First-principles data

ωB97X-D3(BJ) predicts that the gas-phase reaction MoF6 + SiH3NHSiH3 → Mo(N(SiH3)2)F5 + HF (second reactant: a molecular model of an imide bridge; surface modeled: silicon nitride) has an entropy change from separated reactants to the transition state on the singlet potential energy surface at 298 K and 1 bar of -196.4 J/(mol K) and a zero-point energy of the singlet transition state relative to the separated reactants of 1.7 kJ mol⁻¹.
ωB97X-D3(BJ) gives the oxidative addition reaction CoCl2 + HCl → CoHCl3 in the gas phase (remark: spin-contaminated) an activation entropy ΔS‡ at 298 K and 1 bar for the doublet pathway from isolated reactants of -117.0 J/(mol K) and a ZPE(TS) − ΣZPE(isolated reactants) for the doublet path of 0.8 kJ mol⁻¹.
ωB97X-D3(BJ) gives the gas-phase protolysis RhCp(CO)2 + N2H4 → Rh(NH2NH)(CO)2 + CpH an entropy change from separated reactants to the transition state on the singlet potential energy surface at 298 K and 1 bar of -163.8 J/(mol K) and a zero-point energy of the singlet transition state relative to the separated reactants of -5.6 kJ mol⁻¹.
ωB97X-D3(BJ) gives the gas-phase reaction HfCl4 + C6H5OH → Hf(OC6H5)Cl3 + HCl (second reactant: a molecular model of a phenolic hydroxyl; surface modeled: an oxidised carbon mask, or a resist) an entropy change from separated reactants to the transition state on the singlet potential energy surface at 298 K and 1 bar of -155.3 J/(mol K) and a zero-point energy of the singlet transition state relative to the separated reactants of -12.0 kJ mol⁻¹.
ωB97X-D3(BJ) gives the gas-phase reaction RuCp2 + Si(OH)(NH2)3 → Ru(OSi(NH2)3)Cp + CpH (second reactant: a molecular model of a silanol on nitride; surface modeled: silicon nitride) (remark: another of the model's groups binds in the highest saddle, which may lie too low) an entropy change from separated reactants to the transition state on the singlet potential energy surface at 298 K and 1 bar of -179.4 J/(mol K) and a zero-point energy of the singlet transition state relative to the separated reactants of -8.9 kJ mol⁻¹.
ωB97X-D3(BJ) predicts that the gas-phase reaction HF + Si(OH)3(Si(OH)3) → SiH(OH)3 + SiF(OH)3 (second reactant: a molecular model of an oxygen vacancy, which is an Si-Si bond; surface modeled: silica) has an entropy change from separated reactants to the transition state on the singlet potential energy surface at 298 K and 1 bar of -154.3 J/(mol K) and a zero-point energy of the singlet transition state relative to the separated reactants of 1.8 kJ mol⁻¹.
ωB97X-D3(BJ) gives the gas-phase ligand-exchange reaction Al(CH3)2Cl + SiH2Cl2 → AlH(CH3)Cl + SiHCl2CH3 an entropy change from separated reactants to the transition state on the singlet potential energy surface at 298 K and 1 bar of -191.8 J/(mol K) and a zero-point energy of the singlet transition state relative to the separated reactants of 10.6 kJ mol⁻¹.
ωB97X-D3(BJ) gives the gas-phase oxidative addition RhCl(CO) + H2O → RhH(OH)Cl(CO) an entropy change from separated reactants to the transition state on the singlet potential energy surface at 298 K and 1 bar of -138.7 J/(mol K) and a zero-point energy of the singlet transition state relative to the separated reactants of -0.9 kJ mol⁻¹.
ωB97X-D3(BJ) gives the abstraction NbF5(g) + H(g) → NbF4(g) + HF(g) an activation entropy ΔS‡ at 298 K and 1 bar for the doublet pathway from isolated reactants of -90.6 J/(mol K) and a ZPE(TS) − ΣZPE(isolated reactants) for the doublet path of 11.2 kJ mol⁻¹.
ωB97X-D3(BJ) gives the gas-phase ligand-exchange reaction Co(CH2CHCH2)(CO)3 + SiH2Cl2 → CoCl(CO)3 + SiH2ClCH2CHCH2 an entropy change from separated reactants to the transition state on the singlet potential energy surface at 298 K and 1 bar of -175.1 J/(mol K) and a zero-point energy of the singlet transition state relative to the separated reactants of 1.7 kJ mol⁻¹.
ωB97X-D3(BJ) gives the gas-phase oxidative addition Rh(MeCp) + H2O → RhH(MeCp)(OH) a ΔS_act at 298 K and 1 bar (triplet PES, separated reactants as reference) of -139.3 J/(mol K) and a ΔE_ZPE (triplet TS minus separated reactants) of -4.9 kJ mol⁻¹.
ωB97X-D3(BJ) gives the gas-phase reaction MoCl5 + Si(OOH)(OSiH3)3 → Mo(OOSi(OSiH3)3)Cl4 + HCl (second reactant: a molecular model of a hydroperoxide; surface modeled: silica) (remark: another of the model's groups binds in the highest saddle, which may lie too low) an activation entropy ΔS‡ at 298 K and 1 bar for the doublet pathway from isolated reactants of -223.4 J/(mol K) and a ZPE(TS) − ΣZPE(isolated reactants) for the doublet path of -8.3 kJ mol⁻¹.
ωB97X-D3(BJ) gives the gas-phase reaction WF6 + cyclo[NHSiH2NHSiH2] → W(NHSiH2NHSiH2F)F5 (second reactant: a molecular model of a silazane ring of two Si; surface modeled: silicon nitride) (remark: a structure keeps a stray imaginary mode) an entropy change from separated reactants to the transition state on the singlet potential energy surface at 298 K and 1 bar of -182.0 J/(mol K) and a zero-point energy of the singlet transition state relative to the separated reactants of 11.9 kJ mol⁻¹.
ωB97X-D3(BJ) gives the gas-phase reaction Hf(MeCp)2(CH3)2 + Si(NH2)4 → Hf(MeCp)2(CH3)(NH2) + Si(CH3)(NH2)3 (second reactant: a molecular model of an amino group; surface modeled: silicon nitride) (remark: another of the model's groups binds in the highest saddle, which may lie too low) an entropy change from separated reactants to the transition state on the singlet potential energy surface at 298 K and 1 bar of -217.4 J/(mol K) and a zero-point energy of the singlet transition state relative to the separated reactants of 18.0 kJ mol⁻¹.
ωB97X-D3(BJ) predicts that the gas-phase oxidative addition Rh(C2H4)Cp + CH4 → RhH(C2H4)(CH3)Cp has an entropy change from separated reactants to the transition state on the singlet potential energy surface at 298 K and 1 bar of -144.2 J/(mol K) and a zero-point energy of the singlet transition state relative to the separated reactants of 2.7 kJ mol⁻¹.
ωB97X-D3(BJ) predicts that the gas-phase reaction HN(CH3)2 + cyclo[NHSiH2NHSiH2] → CH3N(CH3)SiH2NHSiH2NH2 (second reactant: a molecular model of a silazane ring of two Si; surface modeled: silicon nitride) (remark: a structure keeps a stray imaginary mode) has an entropy change from separated reactants to the transition state on the singlet potential energy surface at 298 K and 1 bar of -169.1 J/(mol K) and a zero-point energy of the singlet transition state relative to the separated reactants of -1.1 kJ mol⁻¹.
ωB97X-D3(BJ) gives the gas-phase reaction HfCp2Cl2 + cyclo[NHSiH2NHSiH2] → Hf(NHSiH2NHSiH2Cl)Cp2Cl (second reactant: a molecular model of a silazane ring of two Si; surface modeled: silicon nitride) (remark: a structure keeps a stray imaginary mode) an entropy change from separated reactants to the transition state on the singlet potential energy surface at 298 K and 1 bar of -208.0 J/(mol K) and a zero-point energy of the singlet transition state relative to the separated reactants of 10.1 kJ mol⁻¹.
ωB97X-D3(BJ) predicts that the addition channel of the gas-phase WOCl4 + SiH4 reaction leading to W(SiH3)(OH)Cl4 has an entropy change from separated reactants to the transition state on the singlet potential energy surface at 298 K and 1 bar of -141.5 J/(mol K) and a zero-point energy of the singlet transition state relative to the separated reactants of 0.6 kJ mol⁻¹.
ωB97X-D3(BJ) gives the PtH(acac) + AlH2(acac) product channel of the gas-phase Pt(acac)2 + AlH3 reaction (acac: acetylacetonate) an entropy change from separated reactants to the transition state on the singlet potential energy surface at 298 K and 1 bar of -144.0 J/(mol K) and a zero-point energy of the singlet transition state relative to the separated reactants of 6.4 kJ mol⁻¹.
ωB97X-D3(BJ) predicts that the homogeneous gas-phase protolytic reaction between NbCl5 and H2O2 producing Nb(OOH)Cl4 and HCl has an entropy change from separated reactants to the transition state on the singlet potential energy surface at 298 K and 1 bar of -158.7 J/(mol K) and a zero-point energy of the singlet transition state relative to the separated reactants of -8.8 kJ mol⁻¹.
ωB97X-D3(BJ) gives the gas-phase reaction SiCl3(CH2CH2CH3) + Si(OOH)(OSiH3)3 → Si(OSiH3)3(OOSiCl2(CH2CH2CH3)) + HCl (second reactant: a molecular model of a hydroperoxide; surface modeled: silica) an entropy change from separated reactants to the transition state on the singlet potential energy surface at 298 K and 1 bar of -216.7 J/(mol K) and a zero-point energy of the singlet transition state relative to the separated reactants of -1.2 kJ mol⁻¹.
ωB97X-D3(BJ) predicts that the homogeneous gas reaction of WOCl4 with CO yielding WCl4 and CO2 by transfer of an oxygen atom has an entropy change from separated reactants to the transition state on the singlet potential energy surface at 298 K and 1 bar of -151.6 J/(mol K) and a zero-point energy of the singlet transition state relative to the separated reactants of 6.1 kJ mol⁻¹.
ωB97X-D3(BJ) predicts that the gas-phase ligand-exchange reaction AlF3 + SiH2Cl2 → AlHF2 + SiHCl2F has an entropy change from separated reactants to the transition state on the singlet potential energy surface at 298 K and 1 bar of -161.2 J/(mol K) and a zero-point energy of the singlet transition state relative to the separated reactants of 5.9 kJ mol⁻¹.
ωB97X-D3(BJ) gives the gas-phase reaction HN(CH3)2 + SiF(OSiH3)3 → HF + Si(OSiH3)3(N(CH3)2) (second reactant: a molecular model of a fluoride; surface modeled: silica) an entropy change from separated reactants to the transition state on the singlet potential energy surface at 298 K and 1 bar of -206.1 J/(mol K) and a zero-point energy of the singlet transition state relative to the separated reactants of 6.2 kJ mol⁻¹.